Simulation summary

Calculations on LuCrO3 (space group Pnma) with r2SCAN+U yield a Lu root mean square displacement (1D RMSD) at 298 K of 0.062 Å, a Cr root mean square displacement (1D RMSD) at 298 K of 0.052 Å and an O root mean square displacement (1D RMSD) at 298 K of 0.070 Å.
Calculations on Nb2Co2AlBi (space group I-42d, no. 122) with r²SCAN yield a Nb root mean square displacement (1D RMSD) at 298 K of 0.061 Å, a Co root mean square displacement (1D RMSD) at 298 K of 0.062 Å, an Al root mean square displacement (1D RMSD) at 298 K of 0.070 Å and a Bi root mean square displacement (1D RMSD) at 298 K of 0.061 Å.
Calculations on FrBr2 (space group I4/mmm, no. 139) with r2SCAN+rVV10 yield a Fr root mean square displacement (1D RMSD) at 298 K of 0.199 Å and a Br root mean square displacement (1D RMSD) at 298 K of 0.202 Å.
With r2SCAN+U, we obtain for YFeO4 (space group I4_1/amd, no. 141) an Y root mean square displacement (1D RMSD) at 298 K of 0.076 Å, a Fe root mean square displacement (1D RMSD) at 298 K of 0.076 Å and an O root mean square displacement (1D RMSD) at 298 K of 0.105 Å.
With r2SCAN+rVV10, we obtain for In3Te4 (space group R-3m, no. 166) an In root mean square displacement (1D RMSD) at 298 K of 0.137 Å and a Te root mean square displacement (1D RMSD) at 298 K of 0.125 Å.
With r2SCAN+rVV10, we obtain for Ag3InGa2Se6 (space group I-4, no. 82) an Ag root mean square displacement (1D RMSD) at 298 K of 0.199 Å, an In root mean square displacement (1D RMSD) at 298 K of 0.132 Å, a Ga root mean square displacement (1D RMSD) at 298 K of 0.122 Å and a Se root mean square displacement (1D RMSD) at 298 K of 0.138 Å.
Calculations on Ba3P3N7 (space group P2/c, no. 13) with r²SCAN yield a Ba root mean square displacement (1D RMSD) at 298 K of 0.083 Å, a P root mean square displacement (1D RMSD) at 298 K of 0.062 Å and a N root mean square displacement (1D RMSD) at 298 K of 0.079 Å.
With r2SCAN+rVV10, we obtain for GaGeSb (space group P-3m1) a Ga root mean square displacement (1D RMSD) at 298 K of 0.118 Å, a Ge root mean square displacement (1D RMSD) at 298 K of 0.105 Å and a Sb root mean square displacement (1D RMSD) at 298 K of 0.110 Å.
Calculations on LiSr2SiO4F (space group P21/m) with r²SCAN yield a Li root mean square displacement (1D RMSD) at 298 K of 0.109 Å, a Sr root mean square displacement (1D RMSD) at 298 K of 0.088 Å, a Si root mean square displacement (1D RMSD) at 298 K of 0.069 Å, an O root mean square displacement (1D RMSD) at 298 K of 0.110 Å and a F root mean square displacement (1D RMSD) at 298 K of 0.110 Å.
Calculations on NdNi2Al3 (space group P6/mmm, no. 191) with r²SCAN yield a Nd root mean square displacement (1D RMSD) at 298 K of 0.071 Å, a Ni root mean square displacement (1D RMSD) at 298 K of 0.092 Å and an Al root mean square displacement (1D RMSD) at 298 K of 0.077 Å.
With r²SCAN, we obtain for Ba2TiSnO6 (space group Fm-3m, no. 225) a Ba root mean square displacement (1D RMSD) at 298 K of 0.071 Å, a Ti root mean square displacement (1D RMSD) at 298 K of 0.061 Å, a Sn root mean square displacement (1D RMSD) at 298 K of 0.050 Å and an O root mean square displacement (1D RMSD) at 298 K of 0.078 Å.
With r²SCAN, we obtain for SrMgPt (space group Pnma) a Sr root mean square displacement (1D RMSD) at 298 K of 0.101 Å, a Mg root mean square displacement (1D RMSD) at 298 K of 0.106 Å and a Pt root mean square displacement (1D RMSD) at 298 K of 0.101 Å.
Calculations on Mg8Pt4B (space group Fd-3m, no. 227) with r²SCAN yield a Mg root mean square displacement (1D RMSD) at 298 K of 0.103 Å, a Pt root mean square displacement (1D RMSD) at 298 K of 0.087 Å and a B root mean square displacement (1D RMSD) at 298 K of 0.101 Å.
Calculations on barytocalcite barium calcium carbonate with r²SCAN yield a Ba root mean square displacement (1D RMSD) at 298 K of 0.099 Å, a Ca root mean square displacement (1D RMSD) at 298 K of 0.088 Å, a C root mean square displacement (1D RMSD) at 298 K of 0.094 Å and an O root mean square displacement (1D RMSD) at 298 K of 0.121 Å.
Calculations on TiGeMoO6 (space group P-31c) with r2SCAN+U yield a Ti root mean square displacement (1D RMSD) at 298 K of 0.070 Å, a Ge root mean square displacement (1D RMSD) at 298 K of 0.060 Å, a Mo root mean square displacement (1D RMSD) at 298 K of 0.054 Å and an O root mean square displacement (1D RMSD) at 298 K of 0.071 Å.
Calculations on CaMg2ZnF8 (space group Cmmm, no. 65) with r²SCAN yield a Ca root mean square displacement (1D RMSD) at 298 K of 0.091 Å, a Mg root mean square displacement (1D RMSD) at 298 K of 0.085 Å, a Zn root mean square displacement (1D RMSD) at 298 K of 0.085 Å and a F root mean square displacement (1D RMSD) at 298 K of 0.109 Å.
With r2SCAN+rVV10, we obtain for β-magnesium chloride (space group P-3m1, no. 164) a Mg root mean square displacement (1D RMSD) at 298 K of 0.122 Å and a Cl root mean square displacement (1D RMSD) at 298 K of 0.119 Å.
With r²SCAN, we obtain for LaCr4Al8 (space group I4/mmm, no. 139) a La root mean square displacement (1D RMSD) at 298 K of 0.069 Å, a Cr root mean square displacement (1D RMSD) at 298 K of 0.069 Å and an Al root mean square displacement (1D RMSD) at 298 K of 0.081 Å.
Calculations on zinc hexafluorotitanate (space group R-3, no. 148) with r²SCAN yield a Zn root mean square displacement (1D RMSD) at 298 K of 0.093 Å, a Ti root mean square displacement (1D RMSD) at 298 K of 0.084 Å and a F root mean square displacement (1D RMSD) at 298 K of 0.122 Å.
Calculations on BaZnOSe (space group Cmcm) with r²SCAN yield a Ba root mean square displacement (1D RMSD) at 298 K of 0.099 Å, a Zn root mean square displacement (1D RMSD) at 298 K of 0.090 Å, an O root mean square displacement (1D RMSD) at 298 K of 0.124 Å and a Se root mean square displacement (1D RMSD) at 298 K of 0.095 Å.
With r²SCAN, we obtain for Sr3(BO3)As (space group P6_3/mmc, no. 194) a Sr root mean square displacement (1D RMSD) at 298 K of 0.090 Å, a B root mean square displacement (1D RMSD) at 298 K of 0.078 Å, an As root mean square displacement (1D RMSD) at 298 K of 0.095 Å and an O root mean square displacement (1D RMSD) at 298 K of 0.093 Å.
Calculations on Cu3InO6 (space group Cmmm) with r²SCAN yield a Cu root mean square displacement (1D RMSD) at 298 K of 0.061 Å, an In root mean square displacement (1D RMSD) at 298 K of 0.078 Å and an O root mean square displacement (1D RMSD) at 298 K of 0.073 Å.
With r²SCAN, we obtain for Sr2CuZnO2Se2 (space group P3m1, no. 156) a Sr root mean square displacement (1D RMSD) at 298 K of 0.102 Å, a Cu root mean square displacement (1D RMSD) at 298 K of 0.115 Å, a Zn root mean square displacement (1D RMSD) at 298 K of 0.108 Å, an O root mean square displacement (1D RMSD) at 298 K of 0.104 Å and a Se root mean square displacement (1D RMSD) at 298 K of 0.099 Å.
With r²SCAN, we obtain for Mn2GeS4 (space group Pnma, no. 62) a Mn root mean square displacement (1D RMSD) at 298 K of 0.114 Å, a Ge root mean square displacement (1D RMSD) at 298 K of 0.089 Å and a S root mean square displacement (1D RMSD) at 298 K of 0.097 Å.
Calculations on rock-salt titanium nitride (space group Fm-3m, no. 225) with r²SCAN yield a Ti root mean square displacement (1D RMSD) at 298 K of 0.057 Å and a N root mean square displacement (1D RMSD) at 298 K of 0.057 Å.
With r²SCAN, we obtain for Ca3La3(BO3)5 (space group P6_3mc, no. 186) a Ca root mean square displacement (1D RMSD) at 298 K of 0.074 Å, a La root mean square displacement (1D RMSD) at 298 K of 0.071 Å, a B root mean square displacement (1D RMSD) at 298 K of 0.074 Å and an O root mean square displacement (1D RMSD) at 298 K of 0.089 Å.
Calculations on eta2-CuAl with r²SCAN yield a Cu root mean square displacement (1D RMSD) at 298 K of 0.078 Å and an Al root mean square displacement (1D RMSD) at 298 K of 0.084 Å.
With r²SCAN, we obtain for alumina (space group Pbcn, no. 60) an Al root mean square displacement (1D RMSD) at 298 K of 0.054 Å and an O root mean square displacement (1D RMSD) at 298 K of 0.057 Å.
With r²SCAN, we obtain for MgSnSe2 (space group R-3m, no. 166) a Mg root mean square displacement (1D RMSD) at 298 K of 0.120 Å, a Sn root mean square displacement (1D RMSD) at 298 K of 0.130 Å and a Se root mean square displacement (1D RMSD) at 298 K of 0.111 Å.
With r2SCAN+rVV10, we obtain for Mg2In2SeS4 (space group P-3m1, no. 164) a Mg root mean square displacement (1D RMSD) at 298 K of 0.118 Å, an In root mean square displacement (1D RMSD) at 298 K of 0.112 Å, a Se root mean square displacement (1D RMSD) at 298 K of 0.099 Å and a S root mean square displacement (1D RMSD) at 298 K of 0.111 Å.
With r²SCAN, we obtain for D019 WIr3 (space group P63/mmc) a W root mean square displacement (1D RMSD) at 298 K of 0.045 Å and an Ir root mean square displacement (1D RMSD) at 298 K of 0.047 Å.
Calculations on K3Ag3As2 (space group R-3m, no. 166) with r2SCAN+rVV10 yield a K root mean square displacement (1D RMSD) at 298 K of 0.165 Å, an Ag root mean square displacement (1D RMSD) at 298 K of 0.132 Å and an As root mean square displacement (1D RMSD) at 298 K of 0.125 Å.